First-principles data

At the PET-OMat-S (machine-learned potential) level, As1 Cl1 Ta1 in P6̄m2 (remark: doubtful: it includes the strain energy of another functional's geometry) shows a ΔEf of -0.49 eV atom⁻¹.

According to GFN1-xTB (tight binding), Ge3 Si5 in P3m1 (biaxially strained by -1.5% in the (0001) plane, cell otherwise fixed) has an energy relative to the unstrained structure of 6.541 meV per atom and a direction-averaged in-plane stress σip (positive for tension) of -3.163 GPa.

According to PW91+SOC, Ag1 Pt1 in P4/mmm has a N(E) within ~0.2 eV of EF of 0.636 states/eV per atom.

At the DFT-PBEsol level, C2 Si1 Ti1 in P6₃mc (-2% (0001) biaxial strain) shows a unit-cell parameter a of 3.157 Å, a c of 10.49 Å, a ρ_calc of 3.667 g/cm^3, a mean nearest-neighbour distance of 1.905 Å, a d_min(Ti–first shell) of 1.958 Å and a longest center-to-vertex distance in the Ti coordination polyhedron of 2.102 Å.

According to MACE-MPA-0 (machine-learned potential), a sheet of Br2 Mn1 has a lowest Γ-point phonon frequency excluding acoustic modes (imaginary reported as negative) of 71.04 1/cm.

At the r²SCAN+D3(BJ)-ATM level, Li13Sn5 in P-3m1 shows a N(E) within ~0.4 eV of EF of 0.173 states/eV per atom.

At the SevenNet-l3i5+D3(BJ) (machine-learned potential) level, Al2 O6 Sn1 Zn1 in P3̄m1 (-1% (0001) biaxial strain) shows an energy relative to the unstrained structure of 2.141 meV per atom and a direction-averaged in-plane stress σip (positive for tension) of -3.129 GPa.

At the PET-OMAD-S (machine-learned potential) level, Cl1 Li1 O6 Pt1 in P312 shows a bulk modulus of 81 GPa.

At the DFT-r2SCAN level, L10 NiFe (uniaxial [001] strain of +3%) shows a N(E) within ~0.2 eV of EF of 0.597 states/eV per atom, a Fermi-surface average of vF of 5.161 10⁵ m/s, a degree of spin polarisation around EF of -51.65 %, a largest local magnetic moment (spin contribution) of 2.901 μ_B, an energy relative to the unstrained structure of 4.898 meV per atom and a uniaxial normal stress (compression negative) of 5.404 GPa. Experiment gives unstrained Fe0.5Ni0.5 (alloy, Fm-3m) an ordered moment of 2.6 μB (for Fe, neutron diffraction and magnetometry).

At the DFT-PBE level, Ag1 Cd1 Hf2 in P4mm shows a N(E) within ~0.2 eV of EF of 0.377 states/eV per atom, a Fermi-surface average of vF of 5.269 10⁵ m/s, a Hill-averaged shear modulus GH of 44.67 GPa, a VRH-averaged elastic modulus E of 116.0 GPa, a C11 of 162.4 GPa and a C12 of 43.68 GPa.

At the DFT-PBEsol level, Zn4GeSiO8 in I-4 (+3.6% shear strain between [001] and [100]) (remark: doubtful) shows a mh* (harmonic average over directions) of 2.563 m_e.

At the DFT-PBEsol level, InBSb2 in R3m (at 3 GPa) shows a N(E) within ~0.2 eV of EF of 0.277 states/eV per atom and a Fermi-surface average of vF of 5.570 10⁵ m/s.